Calculated properties

r2SCAN meta-GGA gives Sm3Rh4Ge13 (Pm-3n) a volume of 18.4 Å³ per atom.